We ran PBE0-D3(BJ)/SMD//B3LYP-D4 with no outer waters and a literature proton hydration energy on the reaction [PbF2(H2O)](aq) ⇌ [PbF2(OH)]⁻(aq) + H⁺(aq) (remark: the same calculation in ωB97M-V/SMD missed its lab check; the method's mean absolute error on like measurements is 4.1 log units) and found that its −log Ka at 25 °C is 12.5.
We ran PBE0-D3(BJ)/SMD//B3LYP-D4 with no outer waters and a literature proton hydration energy on the aqueous equilibrium [Pd(NH3)(H2O)3]²⁺ ⇌ [Pd(NH3)(OH)(H2O)2]⁺ + H⁺ (remark: the same calculation in ωB97M-V/SMD missed its lab check; the method's mean absolute error on like measurements is 4.1 log units) and found that its −log Ka at 25 °C is 1.7.
When the aqueous equilibrium [Mg(H2O)6]²⁺ ⇌ [Mg(OH)(H2O)5]⁺ + H⁺ is calculated with r²SCAN-D4/SMD//B3LYP-D4 with 12 explicit outer waters (remark: the same calculation in ωB97M-V/SMD missed its lab check; the method's mean absolute error on like measurements is 2.6 log units), the −log Ka at 25 °C is 6.5.
When the aqueous equilibrium [Sn(OH)3(H2O)3]⁺ ⇌ [Sn(OH)4(H2O)2] + H⁺ is calculated with r²SCAN-D4/SMD//B3LYP-D4 with no outer waters and a literature proton hydration energy (remark: the same calculation in ωB97M-V/SMD missed its lab check; the method's mean absolute error on like measurements is 4.0 log units), the −log Ka at 25 °C is 0.3.
When the reaction [Cu(CH2N5)(H2O)](aq) ⇌ [Cu(CH2N5)(OH)]⁻(aq) + H⁺(aq) (ligand, in any protonation state: 5-aminotetrazolate) is calculated with r²SCAN-D4/SMD//B3LYP-D4 with no outer waters and a literature proton hydration energy (remark: the same calculation in ωB97M-V/SMD missed its lab check; the method's mean absolute error on like measurements is 4.0 log units), the −log Ka at 25 °C is 6.8.
We ran r²SCAN-D4/SMD//B3LYP-D4 with 12 explicit outer waters on the aqueous equilibrium [Fe(C2H9N2)(OH)(H2O)4]³⁺ ⇌ [Fe(C2H8N2)(OH)(H2O)3]²⁺ + H2O + H⁺ (ligand, in any protonation state: ethylenediamine) (remark: the same calculation in ωB97M-V/SMD missed its lab check; the method's mean absolute error on like measurements is 2.6 log units) and found that its −log Ka at 25 °C is 0.5.
When the aqueous equilibrium [Mn(H2PO4)(H2O)5]⁺ ⇌ [Mn(HPO4)(H2O)5] + H⁺ (ligand, in any protonation state: phosphate) is calculated with PBE0-D3(BJ)/SMD//B3LYP-D4 with 12 explicit outer waters (remark: the same calculation in ωB97M-V/SMD missed its lab check; the method's mean absolute error on like measurements is 2.2 log units), the −log Ka at 25 °C is 4.0.
When the aqueous equilibrium [BiF2(H2O)5]⁺ ⇌ [BiF2(OH)(H2O)2] + 2 H2O + H⁺ is calculated with PBE0-D3(BJ)/SMD//B3LYP-D4 with 12 explicit outer waters (remark: the same calculation in ωB97M-V/SMD missed its lab check; the method's mean absolute error on like measurements is 2.2 log units), the −log Ka at 25 °C is 1.3.
We ran r²SCAN-D4/SMD//B3LYP-D4 with 12 explicit outer waters on the aqueous equilibrium [NbOF2(OH)2(H2O)]⁻ ⇌ [NbOF2(OH)3]²⁻ + H⁺ (remark: the same calculation in ωB97M-V/SMD missed its lab check; the method's mean absolute error on like measurements is 2.6 log units) and found that its −log Ka at 25 °C is 5.8.
We ran LC-ωPBE-D3(BJ)/SMD//B3LYP-D4 with no outer waters and a literature proton hydration energy on the aqueous equilibrium [Ce(NH2OH)(H2O)7]³⁺ ⇌ [Ce(NH2O)(H2O)6]²⁺ + H2O + H⁺ (ligand, in any protonation state: hydroxylamine) (remark: the same calculation in ωB97M-V/SMD missed its lab check; the method's mean absolute error on like measurements is 4.1 log units) and found that its −log Ka at 25 °C is 5.9.
When the ionization equilibrium [PbCl(H2O)3]⁺ ⇌ H⁺ + [PbCl(OH)(H2O)2] in aqueous media is calculated with ωB97M-V/SMD//B3LYP-D4 with 12 explicit outer waters plus a DLPNO-CCSD(T) correction found without them (remark: the same calculation in ωB97M-V/SMD missed its lab check; the method's mean absolute error on like measurements is 1.9 log units), the −log Ka at 25 °C is 9.5.
When the deprotonation of aqueous [Co(NH3)4(H2O)2]³⁺ to give [Co(NH3)4(OH)(H2O)]²⁺ and H⁺ is calculated with ωB97M-V/C-PCM//B3LYP-D4 with no outer waters and a literature proton hydration energy (remark: the same calculation in ωB97M-V/SMD missed its lab check), the −log Ka at 25 °C is -4.1.
When the reaction [MoO2Cl2(OH)(H2O)]⁻(aq) ⇌ [MoO3Cl2(H2O)]²⁻(aq) + H⁺(aq) is calculated with PBE0-D3(BJ)/SMD//B3LYP-D4 with no outer waters and a literature proton hydration energy (remark: the same calculation in ωB97M-V/SMD missed its lab check; the method's mean absolute error on like measurements is 4.1 log units), the −log Ka at 25 °C is 8.2.
We ran DLPNO-CCSD(T)/CBS//B3LYP-D4 plus ωB97M-V/SMD solvation with no outer waters and a literature proton hydration energy on the aqueous equilibrium C2H4N3⁺ ⇌ C2H3N3 + H⁺ (ligand, in any protonation state: 1,2,3-triazole) (remark: the same calculation in ωB97M-V/SMD missed its lab check; the method's mean absolute error on like measurements is 3.2 log units) and found that its −log Ka at 25 °C is -1.5.
We ran PBE0-D3(BJ)/SMD//B3LYP-D4 with 12 explicit outer waters on the ionization equilibrium [Pd(NO3)(H2O)3]⁺ ⇌ H⁺ + [Pd(NO3)(OH)(H2O)2] in aqueous media (ligand, in any protonation state: nitrate) (remark: the same calculation in ωB97M-V/SMD missed its lab check; the method's mean absolute error on like measurements is 2.2 log units) and found that its −log Ka at 25 °C is 3.3.
When the aqueous-phase deprotonation step [Zr(C3H2O4)(OH)2(H2O)3] → [Zr(C3H2O4)(OH)3(H2O)]⁻ + H2O + H⁺ (ligand, in any protonation state: malonate) is calculated with DLPNO-CCSD(T)/CBS//B3LYP-D4 plus ωB97M-V/SMD solvation with no outer waters and a literature proton hydration energy (remark: the same calculation in ωB97M-V/SMD missed its lab check; the method's mean absolute error on like measurements is 4.4 log units), the −log Ka at 25 °C is 2.9.
When [Cu(C4H5O6)(H2O)5]⁺(aq) ⇌ [Cu(C4H4O6)(H2O)3](aq) + 2 H2O + H⁺(aq) (ligand, in any protonation state: L-tartrate) is calculated with PBE0-D3(BJ)/SMD//B3LYP-D4 with no outer waters and a literature proton hydration energy (remark: the same calculation in ωB97M-V/SMD missed its lab check; the method's mean absolute error on like measurements is 4.1 log units), the −log Ka at 25 °C is -0.8.
We ran ωB97M-V/SMD//B3LYP-D4 with 12 explicit outer waters plus a DLPNO-CCSD(T) correction found without them on the loss of H⁺ and H2O from [Cu(C2H3N3)(H2O)2]⁺ to give [Cu(C2H3N3)(OH)] in water (ligand, in any protonation state: 1,2,4-triazole) (remark: the same calculation in ωB97M-V/SMD missed its lab check; the method's mean absolute error on like measurements is 1.9 log units; a structure keeps a stray imaginary mode) and found that its −log Ka at 25 °C is 5.8.
When the aqueous equilibrium C2H4N4 ⇌ C2H3N4⁻ + H⁺ (ligand, in any protonation state: 3-amino-1,2,4-triazole) is calculated with LC-ωPBE-D3(BJ)/SMD//B3LYP-D4 with no outer waters and a literature proton hydration energy (remark: the same calculation in ωB97M-V/SMD missed its lab check; the method's mean absolute error on like measurements is 3.8 log units), the −log Ka at 25 °C is 18.4.
When the aqueous equilibrium [Co(C4H5O6)(H2O)4]⁺ ⇌ [Co(C4H4O6)(H2O)3] + H2O + H⁺ (ligand, in any protonation state: L-tartrate) is calculated with ωB97M-V/SMD//B3LYP-D4 with 12 explicit outer waters (remark: this method missed its lab check; the method's mean absolute error on like measurements is 1.6 log units), the −log Ka at 25 °C is 1.9 and the standard Gibbs energy of reaction (ΔrG°) at 25 °C is 11.1 kJ/mol.
We ran ωB97M-V/SMD//B3LYP-D4 with 12 explicit outer waters on the ionization equilibrium [VOF2(H2O)3]⁺ ⇌ H⁺ + [VOF2(OH)(H2O)2] in aqueous media (remark: this method missed its lab check; the method's mean absolute error on like measurements is 1.6 log units; a species may have a lower form) and found that its −log Ka at 25 °C is -0.6 and its standard Gibbs energy of reaction (ΔrG°) at 25 °C is -3.3 kJ/mol.
We ran PBE0-D3(BJ)/SMD//B3LYP-D4 with no outer waters and a literature proton hydration energy on the aqueous equilibrium [MoO2(C6H4O2)(OH)(H2O)]⁻ ⇌ [MoO3(C6H4O2)]²⁻ + H2O + H⁺ (ligand, in any protonation state: catecholate) (remark: the same calculation in ωB97M-V/SMD missed its lab check; the method's mean absolute error on like measurements is 4.1 log units) and found that its −log Ka at 25 °C is 8.4.
We ran ωB97M-V/SMD//B3LYP-D4 with 12 explicit outer waters plus a DLPNO-CCSD(T) correction found without them on the reaction [Ru(NH3)5(H2O)]²⁺ ⇌ [Ru(NH3)5(OH)]⁺ + H⁺ in aqueous solution (remark: the same calculation in ωB97M-V/SMD missed its lab check; the method's mean absolute error on like measurements is 1.9 log units) and found that its −log Ka at 25 °C is 9.6.
When the reaction [Pd(OH)5(H2O)]⁻(aq) ⇌ [Pd(OH)6]²⁻(aq) + H⁺(aq) is calculated with r²SCAN-D4/SMD//B3LYP-D4 with no outer waters and a literature proton hydration energy (remark: the same calculation in ωB97M-V/SMD missed its lab check; the method's mean absolute error on like measurements is 4.0 log units), the −log Ka at 25 °C is 9.6.
When the reaction [Co(C2H7NO)(H2O)4]²⁺ ⇌ [Co(C2H7NO)(OH)(H2O)3]⁺ + H⁺ in aqueous solution (ligand, in any protonation state: ethanolamine) is calculated with PBE0-D3(BJ)/SMD//B3LYP-D4 with 12 explicit outer waters (remark: the same calculation in ωB97M-V/SMD missed its lab check; the method's mean absolute error on like measurements is 2.2 log units), the −log Ka at 25 °C is 6.0.
When the reaction [Ce(HSO4)(H2O)7]²⁺ ⇌ [Ce(SO4)(H2O)7]⁺ + H⁺ in aqueous solution (ligand, in any protonation state: sulfate) is calculated with ωB97M-V/SMD//B3LYP-D4 with 12 explicit outer waters (remark: this method missed its lab check; the method's mean absolute error on like measurements is 1.6 log units), the −log Ka at 25 °C is -1.8 and the standard Gibbs energy of reaction (ΔrG°) at 25 °C is -10.4 kJ/mol.
We ran r²SCAN-D4/SMD//B3LYP-D4 with no outer waters and a literature proton hydration energy on the loss of H⁺ and H2O from [Ag(C2H3N3)(H2O)2]⁺ to give [Ag(C2H2N3)(H2O)] in water (ligand, in any protonation state: 1,2,4-triazole) (remark: the same calculation in ωB97M-V/SMD missed its lab check; the method's mean absolute error on like measurements is 4.0 log units) and found that its −log Ka at 25 °C is 7.5.
We ran DLPNO-CCSD(T)/CBS//B3LYP-D4 plus ωB97M-V/SMD solvation with no outer waters and a literature proton hydration energy on the reaction [PtCl(OH)3(H2O)2](aq) ⇌ [PtCl(OH)4(H2O)]⁻(aq) + H⁺(aq) (remark: the same calculation in ωB97M-V/SMD missed its lab check; the method's mean absolute error on like measurements is 4.4 log units) and found that its −log Ka at 25 °C is 4.7.
When the reaction [MoO2(C3H3O4)(OH)(H2O)](aq) ⇌ [MoO2(C3H2O4)(OH)(H2O)]⁻(aq) + H⁺(aq) (ligand, in any protonation state: malonate) is calculated with DLPNO-CCSD(T)/CBS//B3LYP-D4 plus ωB97M-V/SMD solvation with no outer waters and a literature proton hydration energy (remark: the same calculation in ωB97M-V/SMD missed its lab check; the method's mean absolute error on like measurements is 4.4 log units), the −log Ka at 25 °C is -0.6.
When the aqueous equilibrium C6H6O7²⁻ ⇌ C6H5O7³⁻ + H⁺ (ligand, in any protonation state: citrate) is calculated with ωB97M-V/SMD//B3LYP-D4 with 12 explicit outer waters (remark: the method's mean absolute error on like measurements is 1.1 log units), the −log Ka at 25 °C is 6.2 and the standard Gibbs energy of reaction (ΔrG°) at 25 °C is 35.1 kJ/mol.
We ran ωB97M-V/SMD//B3LYP-D4 with no outer waters and a literature proton hydration energy on the loss of H⁺ and H2O from [VO2(C3H4O4)(H2O)3]⁺ to give [VO(C3H2O4)(OH)(H2O)2] in water (ligand, in any protonation state: malonate) (remark: this method missed its lab check; the method's mean absolute error on like measurements is 4.1 log units) and found that its −log Ka at 25 °C is -7.0 and its standard Gibbs energy of reaction (ΔrG°) at 25 °C is -40.1 kJ/mol.
When the aqueous equilibrium [Ge(C4H4O6)(OH)3(H2O)]⁻ ⇌ [Ge(C4H3O6)(OH)3]²⁻ + H2O + H⁺ (ligand, in any protonation state: L-tartrate) is calculated with ωB97M-V/SMD//B3LYP-D4 with no outer waters and a literature proton hydration energy (remark: this method missed its lab check; the method's mean absolute error on like measurements is 4.1 log units), the −log Ka at 25 °C is -0.4 and the standard Gibbs energy of reaction (ΔrG°) at 25 °C is -2.2 kJ/mol.